Simulation summary

KZnSb (P-6m2) / PET-MAD-S 1.6 (machine-learned potential) / energy of formation: -0.53 eV per atom